DFT results

ScIn4AlN6 (No. 6) by r2SCAN -> effective mass of electrons 0.15 mₑ
Tl3AsSe2S (Cm) by PBE -> effective mass of electrons 0.55 mₑ
In2AlGa3N6 (No. 1) by PBE -> effective mass of electrons 0.15 mₑ
rhombohedral molybdenum disulfide, two-dimensional (2D) nanosheet, 1L by LDA -> effective mass of electrons 0.47 mₑ
Be6Te5Se (No. 8) by PBE (remark: doubtful) -> effective mass of electrons 0.36 mₑ
bismuth tellurochloride (No. 186), two-dimensional (2D) nanosheet, 1L by LDA -> effective mass of electrons 0.14 mₑ
SnGeSe4, sheet by PBE+D3(BJ) (remark: doubtful: the gap is so narrow that the bands may be inverted) -> effective mass of electrons 0.35 mₑ
CaZnHf2O4F4 (No. 8) by PBE -> effective mass of electrons 0.63 mₑ
In3AlGa2Se6 (No. 8) by PBE+D3(BJ) -> effective mass of electrons 0.20 mₑ
WMoTe4 (No. 8) by optB88-vdW (remark: doubtful) -> effective mass of electrons 0.50 mₑ
alpha-PbO2-type germanium dioxide by PBEsol -> effective mass of electrons 0.22 mₑ
ScInGa2Al4P8 (Pm) by r2SCAN -> effective mass of electrons 0.64 mₑ